Computed values

| Compound | Symmetry | Case | Method | Mean atomic volume [Å³/atom] |
|---|---|---|---|---|
| Al2AsSb | P3m1 | (0001) biaxial strain, ε = -0.5% | LDA+SOC | 25.3 |